Q: What does r²SCAN+rVV10 give for MoCl5 adsorbed on a full inhibitor layer of isopropanol (bound by iPrOH + OH* → C3H7O* + H2O; 3.6 per nm²), less one molecule per cell, on a-Al₂O₃ with a surface OH coverage of 7.2 per nm² (1.11 nm² supercell) (remark: one patch of a glass that a learned potential made; the slab has a lower form)?
A: The nearest-neighbor distance from the molecule's Cl to surface H is 2.44 Å, the nearest-neighbor distance from the molecule's Mo to surface O is 2.29 Å, the nearest-neighbor distance from the molecule's Cl to surface Al is 2.52 Å, the precursor Mo height above the top non-hydrogen atom of the undisturbed layer is -0.3 Å and the net QTAIM (Bader) charge of the adsorbed species is -0.26 e.

Q: What does r²SCAN+rVV10 give for MoCl5 adsorbed on a full inhibitor layer of CF3COOH (bound by CF3COOH + NH2* → C2O2F3* + NH3; 3.4 per nm²), less one molecule per cell, on amorphous Si3N4 with 4.3 NH2 and 4.3 NH per nm² (1.16 nm² cell) (remark: one patch of a glass that a learned potential made; the slab has a lower form)?
A: The nearest-neighbor distance from the molecule's Cl to surface H is 2.38 Å, the nearest-neighbor distance from the molecule's Mo to surface N is 2.35 Å, the precursor Mo height above the top non-hydrogen atom of the undisturbed layer is -1.7 Å and the net QTAIM (Bader) charge of the adsorbed species is -0.12 e.

Task: estimate the r²SCAN+rVV10 result for SiCl4 adsorbed on a-SiO₂ with a surface OH coverage of 4.1 per nm² (1.45 nm² supercell) (remark: one patch of a glass that a learned potential made; the reference surface relaxed to a lower form; the slab has a lower form).
Answer: nearest-neighbor distance from the molecule's Cl to surface H 2.30 Å and net QTAIM (Bader) charge of the adsorbed species 0.03 e

Q: What does r²SCAN+rVV10 give for HfCl4 adsorbed on a full inhibitor layer of butanethiol (bound by BuSH + OH* → C4H9S* + H2O; 3.3 per nm²) on amorphous HfO2 with 6.7 OH per nm² (1.19 nm² cell) (remark: one patch of a glass that a learned potential made)?
A: The nearest-neighbor distance from the molecule's Cl to surface H is 2.21 Å, the nearest-neighbor distance from the molecule's Hf to surface O is 2.51 Å, the smallest separation between an Hf atom of the molecule and an S atom of an inhibitor is 2.61 Å, the precursor Hf height above the top non-hydrogen atom of the undisturbed layer is -2.6 Å and the net QTAIM (Bader) charge of the adsorbed species is -0.16 e.